Simulation summary

Crystal & Symmetry & Theory & Result \\
\hline
(1 1 0) NaAlTe₂ surface & I4̄2d, #122 & the study of adsorption in HSE06+D4 (starting from r²SCAN's structures) & E_ads(H) from HSE06+D4 0.82 eV \\
Na₂ZnSnO₄ & P2/m, #10 & the study of doping limits (r²SCAN+rVV10, against HSE06's band edges) & depth of the n-type pinning level below the bottom of the conduction band -0.006 eV; p-type doping limit above the VBM 0.66 eV \\